{"formula": "ordered Hf₀.₅Zr₀.₅O₂", "sg": "Pc", "case": "F_O-Ti_Hf, polar orthorhombic phase, Hf and Zr in alternate (001) planes, charge +1, on the O site with 2 Hf at 2.04 to 2.13 Å and 1 Zr at 2.17 Å, atom: F with 1 Hf at 2.11 Å, 1 Zr at 2.27 Å, 1 Ti at 2.34 Å and 5 O at 2.45 to 2.71 Å, part of the defect", "xc": "HSE06 ΔSCF on r2SCAN geometries", "remark": "such values missed their lab check, which had only other elements", "F 1s binding energy minus that of fluorine substituting for oxygen in charge state +1 [eV]": -0.35}
{"formula": "a-SiO₂ surface at a coverage of 4.1 OH/nm²", "case": "band of the rock of SiH3 bonded to O (2 modes per cell) at the reacting site after the step O-H* + SiH3(NiPr2) → O-SiH3* + HNiPr2, slab model with a cell area of 1.5 nm²", "xc": "DFT-PBEsol", "remark": "such values missed their lab check in r2SCAN+rVV10; one small patch, and a learned potential made the glass; the product may have lower forms; less sure, as it couples to atoms that were held", "intensity-weighted mean harmonic frequency [cm-1]": 700}
{"formula": "polar orthorhombic HfO₂", "sg": "Pca2₁", "case": "La_Hf-Si_Hf, charge 0, spin 1/2, about C1 symmetry, nucleus: O with 1 Si at 1.70 Å, 1 Hf at 2.23 Å and 1 La at 2.59 Å, 2.09 Å from the atom with the most spin", "xc": "DD-PBE0 on HSE06 geometries", "remark": "a lower, rearranged state exists; the electron may be partly the host's own", "¹⁷O Fermi contact term [MHz]": -79.5, "¹⁷O anisotropic hfi parameter (A∥ − a)/2 [MHz]": -51.4, "¹⁷O quadrupolar coupling constant C_Q [MHz]": 6.29, "atomic spin population (Voronoi partitioning) [electrons]": 0.306}
{"formula": "a-BN with sp² hybridization", "case": "reaction B-N + H2S → B-SH + H-N of one molecule with one B-N bond, scission of a representative 1.42 Å bond, with 3 N around the attacked boron and 3 B around the leaving nitrogen, whose other bonds lie 102° and 115° from it", "xc": "transition-state theory on r2SCAN+rVV10", "remark": "not checked against measurements; the glass is a bond-switching model; may be several orders of magnitude too high; the attacked bond doesn't fully break; no tunnelling or back reaction", "log10 of the reaction rate constant k in s⁻¹ at 25 °C, starting from the molecular precursor state beside the bond": -16.5, "common logarithm of the rate per bond in s⁻¹ at sorption equilibrium with 1 bar of gas at 25 °C": -26.6}
{"formula": "zirconium at the coincidence-lattice interface of iridium (111) with the (0001) face of β-phase Si₃N₄", "case": "one impurity atom per 1.60 nm², near-coincidence match of 25:3 surface cells, in-plane rotation 30°, misfit accommodated by straining Si₃N₄ 3.2% and 3.2%", "xc": "DFT-r2SCAN", "remark": "not checked against measurements; an idealized interface, with no sites tried inside the Si3N4; the fracture surfaces are metastable", "surface segregation energy, substitutional solute in bulk Ir to the Ir fracture surface, negative if bound [eV]": -0.78}
{"formula": "TiSi", "sg": "Pnma", "case": "Pd migration by the vacancy mechanism, on Ti's site, paired with a vacancy of Ti, axes b < c < a", "xc": "PBEsol on r2SCAN geometries", "remark": "the same calculation in r2SCAN missed its lab check", "activation energy for diffusion with a frozen-in vacancy concentration [eV]": 2.85}
{"formula": "amorphous indium-gallium oxide (2:1 In:Ga)", "case": "O atom (bonded to 2 In and 1 Ga; 3.69 Å from the defect) at interstitial H (charge +1; as a hydroxyl; nearest metals In at 2.4 Å, In at 2.4 Å, In at 3.0 Å, Ga at 3.1 Å and Ga at 3.1 Å)", "xc": "DFT-r2SCAN", "remark": "such values missed their lab check; a learned potential made the glass; the sign means little, as η is near 1", "¹⁷O quadrupolar coupling constant C_Q [MHz]": 4.75, "electric-field-gradient (EFG) asymmetry η": 0.94}
{"formula": "bare Rh(111)", "case": "Ga atom (in a molecule with no bond to the surface; bonded to 3 C) of intact adsorbed GaEt3, coverage 1.01 per nm²", "xc": "r2SCAN ΔSCF on r2SCAN+rVV10 geometries", "remark": "not checked against measurements; at best metastable, as a reacted form is lower", "initial-state part of the Ga 2p3/2 shift (relative to Ga bonded to 3 C in gaseous GaEt3, after adding the adsorbate-free surface's work function) [eV]": 1.66}
{"formula": "a free-standing (110) film of 6 cation layers cut from rutile (P42/mnm) TiO2", "case": "2×1 cell, bare, doped with 1 Ge for Ti per 38 Å² cell, dopants in the outermost cation layer", "xc": "r2SCAN+rVV10", "remark": "not checked against measurements", "site-averaged germanium effective coordination number": 4.9, "average Ge–ligand distance in the first coordination shell [angstrom]": 1.862, "mean Bader charge q_B of germanium [e]": 2.47, "bond-vector change averaged over bonds far from the dopants [angstrom]": 0.00}
{"formula": "interstitial H near the interface of SiO₂ on Si₀.₅Ge₀.₅(001) strained to Si", "case": "in the Si₀.₅Ge₀.₅, 8.6 Å from interface 1, relaxed at charge +1 with bonds to 1 Ge + 1 Si and at charge -1 with bonds to 1 Si", "xc": "DFT-HSE06", "remark": "one site in one model; one charge is only metastable; includes a wider rearrangement of the stack; this method missed its lab check", "(0/-1) charge transition level above the VBM of Si₀.₅Ge₀.₅ [eV]": -0.05, "depth of the (0/-1) level below the Si₀.₅Ge₀.₅ conduction band minimum [eV]": 0.79, "thermodynamic transition level ε(0/-1) relative to the valence band maximum of amorphous SiO₂ [eV]": 3.92, "separation between the amorphous SiO₂ conduction-band edge and the 0/-1 trap level, E_C − E_t [eV]": 3.55}
{"formula": "near-interface N vacancy in Al₂SiO₅/GaN(0001)", "case": "3.5 Å into GaN from interface 2, N-face GaN (0001̄) / Al₂SiO₅, 4-fold Ga coordination", "xc": "DFT-HSE06", "remark": "one site in one model; a metastable level; not converged with the cell's size; an unsure charge correction; this method missed its lab check", "vertical charge transition level above the GaN VBM (charge +2 → +1) [eV]": 2.07, "reorganization energy in the final charge state, q = +2 → +1 [eV]": 0.95, "vertical charge transition level above the GaN VBM (charge +1 → +2) [eV]": 0.27, "reorganization energy in the final charge state, q = +1 → +2 [eV]": 0.85, "offset ΔQ of the potential energy minima in the configuration coordinate diagram, +2/+1 [amu^½ Å]": 3.4}
{"formula": "ordered In₀.₅Al₀.₅P", "sg": "P4̄m2", "case": "Ni_Al", "xc": "r2SCAN with HSE06 band edges", "remark": "this method missed its lab check", "most positive thermodynamically stable charge state [e]": 1, "lowest stable net charge [e]": -2}
{"formula": "a 5-atom Au cluster on monolayer MoTe2", "case": "lowest form found, unreacted with the surface", "xc": "rev-vdW-DF2", "remark": "the same calculation in r2SCAN+rVV10 missed its lab check; the program warned about an electronic state; the flat form isn't level", "per-atom dissociation energy of the supported cluster into isolated adatoms [eV]": 0.93, "energy cost of splitting off one atom as an isolated adatom [eV]": 0.98, "energy per atom relative to the bulk metal [eV]": 1.17, "binding energy per atom relative to free atoms (positive = bound) [eV]": 2.20, "energy required to break up into separate 3- and 2-atom clusters on the surface [eV]": 1.25}
{"formula": "planar-constrained hexagonal h-AlN with 25% of the cations replaced by Mg and 8.33% by W", "case": "cell and ions relaxed to zero stress, single Al₃₂Mg₁₂W₄N₄₈ SQS cell", "xc": "r2SCAN+rVV10", "remark": "not checked against measurements; a structure has almost no gap, so the k-mesh may be too coarse", "energy relative to the wurtzite-type (B4) structure [meV per formula unit]": 100.8}
{"formula": "hexagonal GaN", "case": "Be_Ga-Mn_Ga, charge -1, spin 2, about Cs symmetry, nucleus: N with 1 Be at 1.83 Å, 1 Mn at 1.92 Å and 2 Ga at 1.97 Å, 1.92 Å from the atom with the most spin", "xc": "DFT-HSE06", "remark": "the sign means little, as η is near 1", "C_Q(¹⁴N) [MHz]": -1.50, "EFG asymmetry (V_xx − V_yy)/V_zz": 0.98}
{"formula": "zinc-blende GaAs", "sg": "F-43m", "case": "Si on Ga's site next to a vacancy of Ga, charge -1, spin 1/2, about C1 symmetry, nucleus: As with 4 Ga at 2.45 to 2.48 Å, 4.08 Å from the atom with the most spin", "xc": "PBEsol on HSE06 geometries", "atomic spin population (Voronoi partitioning) [electrons]": 0.038}
{"formula": "monoclinic ZrO₂", "case": "Se_O, O site surrounded by 3 Zr atoms averaging 2.09 Å away, m_tot(q = +3) = 1 μB, m_tot(q = +2) = 0 μB", "xc": "DFT-HSE06", "remark": "it has rearranged away from the named sites; one charge is never the lowest (negative U); such energies were too low in their lab check", "photon energy of vertical emission on electron capture at charge +3, if radiative [eV]": 2.88, "vertical photoionization energy for electron emission from charge state +2 [eV]": 4.86}
{"formula": "HCOOH(ads) → HCO(ads) + OH(ads) on O-covered Ru(0001), initial O coverage 5.9 atoms nm⁻²", "case": "periodic surface cell of 1.02 square nanometres", "xc": "rev-vdW-DF2", "remark": "the barrier may be too high, as the path starts above the reactants' lowest state", "C-O separation at the saddle point for the dissociating bond [angstrom]": 1.99, "TS imaginary mode frequency with a frozen slab (absolute value) [cm-1]": 248, "Bader charge on the adsorbate in the transition state (net) [e]": -0.66, "ZPE(TS) − ZPE(reactant state) [eV]": -0.08}
{"formula": "Zn₂SiO₄ glass", "case": "reaction Zn-O + H2 → Zn-H + H-O of one molecule with one Zn-O bond, for one 1.87 Å bond chosen as representative, with 4 O around the Zn under attack and 1 Si plus 2 Zn around the leaving O, at 111° and 127° to the bond", "xc": "r2SCAN+rVV10", "remark": "barely checked against measurements; a learned potential made the glass; probably about 0.2 eV too low, to judge by coupled cluster on molecules; the search is unsure in glasses with a metal; reducing the cations instead may be far more favourable", "TS energy (relative to the isolated molecule and bare glass) [eV]": 1.57, "barrier to reaction from the molecule's energetically most favourable state beside the bond [eV]": 1.67}
{"formula": "MFM capacitor at V = 0 (film: Pca21 ZrO₂ (001), both electrodes: TaC (111) with C termination)", "case": "8-cation-layer film, NaCl-type TaC coherently strained to it, single domain, atomically abrupt interfaces, cubic fluorite as the polarization reference", "xc": "TASK on r2SCAN+rVV10 geometries", "remark": "the same calculation in r2SCAN+rVV10 missed its lab check; an electrode reconstructed; includes any change in the interface's bonding", "change in electron Schottky barrier height on polarization reversal (P away from minus toward the electrode) [eV]": -0.36}
{"formula": "an extra B atom in amorphous TiSi", "case": "in one cell, at the most stable site, with nearby atoms Si 2.00, Si 2.04, Si 2.04, Ti 2.34, Ti 2.47, Ti 2.49, Ti 2.54, Ti 2.60, Ti 2.74 Å away, without zero-point energy", "xc": "RPBE on rescaled r2SCAN geometries", "remark": "not checked against measurements; a learned potential made the glass", "lowest-energy-site solution energy per atom vs. α-rhombohedral B [eV]": -0.57}
{"formula": "dissociation of adsorbed SiH₃Cl into SiH₂Cl* and H* on Si-terminated TaSi₂(101̄2) bearing 3.9 N(CH₃)₂ per nm²", "case": "periodic surface cell of 1.53 square nanometres", "xc": "harmonic transition-state theory on r2SCAN+rVV10//rev-vdW-DF2", "remark": "the same calculation in rev-vdW-DF2 missed its lab check on clean surfaces' barriers; the surface itself rearranges; the layer rearranges into a higher form than its reference, and a lower one may exist; the saddle has no imaginary mode on a rigid slab", "log10 of the site-normalized backward rate constant in s⁻¹ at unit coverages, 300 °C": 6.5}
{"formula": "adsorbed NH₂NH on Mo(321) with preadsorbed (CH₃)₃CN at 3.0 per nm²", "case": "periodic surface cell of 1.67 square nanometres", "xc": "rev-vdW-DF2", "remark": "the layer rearranges into a lower form than its reference; the search may have missed a lower arrangement of the layer", "shortest adsorbate-to-substrate N–Mo bond distance [angstrom]": 2.12, "maximum N–H bond distance in the adsorbate [angstrom]": 1.04, "internal N-N bond length of the adsorbate [angstrom]": 1.45}
{"formula": "wet step in which aqueous HF₂⁻ breaks the Sn-O bond of Sn(CH₃)(OH)₂-OSn(OH)₂CH₃ (tin-oxo resist cluster model)", "case": "explicit solvation by 3 further H2O, 1 mol dm⁻³ etchant, mechanism in which the metal first coordinates the new ligand", "xc": "ωB97M-V/SMD//B3LYP-D4", "remark": "this method missed its lab check; in ωB97M-V/SMD it lies below a neighboring minimum, so is no barrier from that side; includes the metal's uptake of water; the metal may hold too few waters; forms with a further bridge, which can be much lower, were left out", "Gibbs free energy difference ΔG at 25 °C of transition state 1 (Sn-F formation accompanied by H transfer) with respect to the sum of the isolated reactants [kJ mol⁻¹]": -4.4}